Simulation summary

At the LDA (VWN) level, VTaSe4 (P-6m2) (+1.6% biaxial strain in the (0001) plane) shows a magnetic moment of 0.13 μ_B/atom. At the DFT (PBEsol) level, galaxite (manganese(II) aluminate) shows a magnetic moment of 0.00 μ_B/atom.